DFT results

| compound | space group | system | method | remark | uniaxial stress, positive in tension [GPa] |
|---|---|---|---|---|---|
| zinc telluride | F4̄3m, no. 216 | ε_[111] = +3%, uniaxial | DFT-PBEsol | doubtful | 2.476 |